Computed values

According to B3LYP, Ge1 S2 Se2 Sn1 in Pm (+2.4% axial strain in the [001] direction) has a calculated band gap of 1.27 eV.